revTPSS run on CsRbK4Te2H2 [I4/mmm, #139] finished: average volume per atom = 34 Å^3/atom